Simulation summary

Compound, Symmetry, Theory, Shear modulus of elasticity [GPa], Young's modulus [GPa]
Li7TaO6, R3, DFT (r2SCAN), 64, 160
Y3Ni4As4, Immm, DFT (r2SCAN), 66, 169
Zr5Sn3, P63/mcm, DFT (PBEsol), 59, 150
Hf3V2Ga6, Pmmn, DFT (r2SCAN), 86, 208
double perovskite Ba2MnMoO6, Fm-3m, r²SCAN+U, 68, 175
MnPt2Se6, C2/m, DFT (r2SCAN), 16, 40
YNiO3 (yttrium nickelate), Pnma, DFT (r2SCAN), 89, 233
chalcopyrite lithium gallium telluride, -, r²SCAN+rVV10, 14, 37